DFT results

## monoclinic PtMo (P2_1/m)
MS-PBEl results
electronic DOS in a window of about ±0.2 eV centered on the Fermi energy: 0.816 states/eV per atom

## Zr2NbRuN4 (Pmm2)
r²SCAN results
electronic DOS in a window of about ±0.2 eV centered on the Fermi energy: 0.586 states/eV per atom

## orthorhombic ZrHf2N (Immm), in the unit cell of Hf2TiN
r2SCAN+SOC results
electronic DOS in a window of about ±0.2 eV centered on the Fermi energy: 0.560 states/eV per atom
mean magnitude of the group velocity on the Fermi surface: 3.859 10⁵ m/s

## tetragonal ZnHg3La4 (P4/mmm), P = 8 GPa
r2SCAN+SOC results
electronic DOS in a window of about ±0.2 eV centered on the Fermi energy: 0.871 states/eV per atom

## tetragonal Co4MoTi5 (P4/mmm), +1.5% equibiaxial strain in (110)
r2SCAN+rVV10 results
electronic DOS in a window of about ±0.2 eV centered on the Fermi energy: 1.009 states/eV per atom
strain energy: 4.758 meV/atom
average in-plane stress (tensile positive): 3.766 GPa

## monoclinic ZrHfCa2Sb4 (P2/m)
GGA-PBEsol results
electronic DOS in a window of about ±0.2 eV centered on the Fermi energy: 0.233 states/eV per atom
G_VRH: 31.71 GPa
Young's modulus (Voigt–Reuss–Hill average): 80.99 GPa
Poisson's ratio from the Hill-averaged bulk and shear moduli: 0.277
aggregate compressional wave velocity V_P: 3.996 km s⁻¹
transverse sound velocity v_t of the polycrystalline aggregate: 2.219 km s⁻¹

## PdAg3 (P63/mmc)
r²SCAN results
electronic DOS in a window of about ±0.2 eV centered on the Fermi energy: 0.262 states/eV per atom
total-energy difference E − E_Pm-3m: 6.06 meV/atom

## monoclinic Sn2GePb5 (Pm), +3% equibiaxial strain in (001)
GGA-PBEsol results
electronic DOS in a window of about ±0.2 eV centered on the Fermi energy: 0.257 states/eV per atom
average in-plane stress (tensile positive): 1.618 GPa

## rhombohedral Cu3La (R-3m)
r2SCAN+SOC results
electronic DOS in a window of about ±0.2 eV centered on the Fermi energy: 0.607 states/eV per atom
mean magnitude of the group velocity on the Fermi surface: 4.403 10⁵ m/s

## tetragonal Ga2ZnZr (P4/mmm)
AM05 results
electronic DOS in a window of about ±0.2 eV centered on the Fermi energy: 0.254 states/eV per atom
mean magnitude of the group velocity on the Fermi surface: 8.584 10⁵ m/s

## tetragonal PtRh2Ru (I4/mmm)
r²SCAN results
electronic DOS in a window of about ±0.2 eV centered on the Fermi energy: 1.089 states/eV per atom
mean magnitude of the group velocity on the Fermi surface: 4.820 10⁵ m/s
Drude plasma energy ħω_p averaged over directions: 7.786 eV
intraband plasma energy for polarisation parallel to the basal plane: 8.312 eV
free-carrier plasma energy in the c direction: 6.611 eV
(ρλ)_avg over directions: 4.720 10⁻¹⁶ Ω m²

## orthorhombic MgAgCa2 (Amm2)
HSE results
electronic DOS in a window of about ±0.2 eV centered on the Fermi energy: 0.603 states/eV per atom
mean magnitude of the group velocity on the Fermi surface: 5.925 10⁵ m/s
G_VRH: 9.28 GPa
Young's modulus (Voigt–Reuss–Hill average): 24.93 GPa
Poisson's ratio from the Hill-averaged bulk and shear moduli: 0.343
aggregate compressional wave velocity V_P: 3.672 km s⁻¹

## monoclinic MoTeS4 (P2/m), +3% equibiaxial strain in (100)
r²SCAN results
electronic DOS in a window of about ±0.2 eV centered on the Fermi energy: 0.182 states/eV per atom
spin polarization ratio near the Fermi energy: 99.91 %
maximum local spin moment: 1.775 μ_B

## tetragonal TaSiP (P4/nmm), in the unit cell of TaSiAs
LDA results
electronic DOS in a window of about ±0.2 eV centered on the Fermi energy: 0.250 states/eV per atom

## tetragonal In2AsN (P4/mmm)
r2SCAN+SOC results
electronic DOS in a window of about ±0.2 eV centered on the Fermi energy: 0.429 states/eV per atom
mean magnitude of the group velocity on the Fermi surface: 5.004 10⁵ m/s

## Sc2AlC (P63/mmc)
LDA results
electronic DOS in a window of about ±0.2 eV centered on the Fermi energy: 0.683 states/eV per atom

## hexagonal AuCaAs (P-6m2), ε = +4.5% along [1-100], all other strain components zero
optB88-vdW results
electronic DOS in a window of about ±0.2 eV centered on the Fermi energy: 0.271 states/eV per atom
mean magnitude of the group velocity on the Fermi surface: 3.692 10⁵ m/s
strain energy: 16.80 meV/atom
σ (uniaxial, tension positive): 4.935 GPa

## Co2Ga3 (P-3m1)
r²SCAN results
electronic DOS in a window of about ±0.2 eV centered on the Fermi energy: 0.805 states/eV per atom

## tetragonal BiCu2LiS4 (I-42m)
r2SCAN-L results
electronic DOS in a window of about ±0.2 eV centered on the Fermi energy: 0.491 states/eV per atom

## cubic Zn2P (Fm-3m)
GGA-PBEsol results
electronic DOS in a window of about ±0.2 eV centered on the Fermi energy: 0.533 states/eV per atom
mean magnitude of the group velocity on the Fermi surface: 7.534 10⁵ m/s
Drude plasma energy ħω_p averaged over directions: 7.398 eV
(ρλ)_avg over directions: 7.531 10⁻¹⁶ Ω m²

## trigonal MoZr2HfN4 (P3m1)
N12 results
electronic DOS in a window of about ±0.2 eV centered on the Fermi energy: 0.561 states/eV per atom

## rhombohedral Nb2Mg3 (R-3m)
r²SCAN results
electronic DOS in a window of about ±0.2 eV centered on the Fermi energy: 0.729 states/eV per atom

## CuInPbTe3Se (P1), on the lattice of CuInSnTe3Se
SCAN+rVV10 results
electronic DOS in a window of about ±0.2 eV centered on the Fermi energy: 0.186 states/eV per atom

## SrCaCd2 (Amm2), on the lattice of SrCaAg2
r²SCAN results
electronic DOS in a window of about ±0.2 eV centered on the Fermi energy: 0.804 states/eV per atom
mean magnitude of the group velocity on the Fermi surface: 4.453 10⁵ m/s
Drude plasma energy ħω_p averaged over directions: 4.442 eV
(ρλ)_avg over directions: 14.03 10⁻¹⁶ Ω m²